crystal  space group  case  theory  work function [eV]  experimental value
Mg2Ir2Ge  Immm  (001) surface, ending in Mg over Ir2Ge  r²SCAN  2.97  -
BaScO3  Pm-3m  (100) surface, ending in BaO over ScO2  r²SCAN  4.20  -
La5Si2P2(110)  Cmce, No. 64  top layer half a plane of La, then La and Si  r²SCAN+rVV10  2.73  -
Al2La2Ge3(010)  C2/m, No. 12  top layer Al2La2Ge3, then Al2La2Ge3  r²SCAN  3.48  -
BaC8  Fddd  (001) surface, ending in Ba over 8 C  r²SCAN  2.71  -
Mn2RuSn  I-4m2  (112) surface, ending in Mn2RuSn over Mn2RuSn  r²SCAN  4.41  -
In2PdSr(001)  Cmcm, No. 63  top layer In, then SrPd  r²SCAN  4.01  -
Sn2Ba6NF(111)  Fm-3m, No. 225  top layer F, then Ba3Sn  r²SCAN+rVV10  2.73  -
Bi2PtPdSr(100)  P2_1/m, No. 11  top layer Bi, then SrPdBi  r²SCAN+rVV10  3.87  -
Cr2TiTe4  C2/m  (100) surface, ending in Te over Ti  r²SCAN+rVV10  5.15  -
CoFe3B4(100)  Pm, No. 6  top layer half a plane of CoB, then FeB  r²SCAN  4.98  -
SnPtTe(110)  P2_13, No. 198  top layer half a plane of Te, then Pt2SnTe  r²SCAN  4.90  -
Sn4Ti6Gd(0001)  R-3m, No. 166  top layer GdSn2, then 3 Ti  r²SCAN  3.73  -
Sn4Pd3IrSr2(001)  P-4m2, No. 115  top layer half a plane of Sr, then Sn  r²SCAN  2.18  -
GaCuMg4(101)  I422, No. 97  top layer half a plane of Mg, then Ga  r²SCAN  3.94  -
SrCa2LaAu4  R-3m  (10-11) surface, ending in Sr over Au  r²SCAN  2.63  -
CoSn-type PbRh(10-10)  -  top layer Pb, then 2 Rh  r²SCAN  4.02  -
AgNi4Zr(100)  F-43m, No. 216  top layer half a plane of Ag, then 2 Ni  r²SCAN  4.64  -
NiHoB4(101)  I4/mmm, No. 139  top layer half a plane of B, then 4 B  r²SCAN  5.44  -
Rh2Gd(111)  Fd-3m, No. 227  top layer half a plane of Rh, then Gd  r²SCAN  2.95  -
B2 BePd(100)  Pm-3m, No. 221  top layer half a plane of Be, then Pd  r²SCAN  4.40  -
Al45Cr7(001)  C2/m, No. 12  top layer Al, then 2 Al and 2 Al  r²SCAN  4.17  -
pyrite-type RhSe2  Pa-3  (111) surface, ending in 3 Se over Se  r²SCAN  5.62  -
Zr9S2(110)  I4_1/amd, No. 141  top layer 2 Zr, then 2 Zr and 2 Zr  r²SCAN  3.25  -
Sn2Cu4Sr(110)  I4/mcm, No. 140  top layer Sn, then 2 Cu  r²SCAN  4.46  -
Bi4Se2S  R-3m  (0001) surface, ending in Se over Bi  r²SCAN+rVV10  5.00  -
NbRhPt4  Cmmm  (110) surface, ending in Pt over Pt and Nb  r²SCAN  5.20  -
Heusler AlNbRu2(111)  -  top layer half a plane of Ru, then Nb  r²SCAN  3.97  -
AlB2-type TaB2(10-11)  -  top layer B, then Ta  r²SCAN  4.43  TaB2 (P6/mmm): work function 4.06 eV (extrapolated to 0 K from linear high-temperature dependence)
Sc3Mg3Rh2  P-62m  (11-20) surface, ending in half a plane of Sc over Mg  r²SCAN  3.39  -
ZrFe4Al8  I4/mmm  (101) surface, ending in ZrFe2Al2 over Al  r²SCAN  4.25  -
A15 Nb3Ge(110)  -  top layer Ge, then Nb  r²SCAN  4.70  -